DFT results

Q: What does r2SCAN+U give for BaFeGaO4 [P321]?
A: The largest atomic moment is 3.67 μB, the magnetisation is 0.00 T and the lead of parallel spins over the best other order is -236 meV per magnetic atom.